DFT results

RbKMg2F6 (Fm-3m) by PBE+D4 -> energy relative to the composition-weighted average of KMgF3 and RbMgF3 in their Pm-3m forms 2.183 meV per atom